crystal & symmetry & theory & absolute value of eQV_zz/h at the bismuth nucleus [MHz] & highest-frequency Bi NQR line [MHz] & principal EFG component V$_{zz}$ at the Po site [×10²¹ V/m²] & asymmetry parameter of the electric field gradient at Po \\
\hline
NaBiPo2 & R-3m & r2SCAN+rVV10 & 18.4 & 3.06 & -1.27 & 0.00 \\